Calculated properties

With r²SCAN, we obtain for LaPt3Ge in I4mm a modulus of rigidity (G) of 52.5 GPa, an E of 142 GPa, a Poisson ratio of 0.35, a density of 13.8 g/cm^3, a bulk modulus under hydrostatic loading of 156 GPa and a universal elastic anisotropy (AU) of 0.07.